Calculated properties

According to r²SCAN, Sm₂Co₅Ga₂ [R-3m, rhombohedral] (non-spin-polarized) has a cell volume per atom of 14.7 Å³/atom. At the r²SCAN level, Zr₄ZnSi [P4/mcc, tetragonal] shows a total magnetic moment per atom of 0.00 μB per atom. According to r²SCAN, ZrVGe [P4/nmm] has a formation energy from the elements of -0.76 eV/atom. At the the study of doping limits (r²SCAN, against HSE06's band edges) level, ordered Ge₀.₁₂₅Si₀.₈₇₅ [P-43m, cubic] shows an n-type pinning energy below the CBM of -1.45 eV and an EF − EV at the p-type doping limit of -1.45 eV.